Calculated properties

## SSe2Zn3 (No. 119), (100) facet, 5.9 Å film
r2SCAN results
ionization potential: 5.97 eV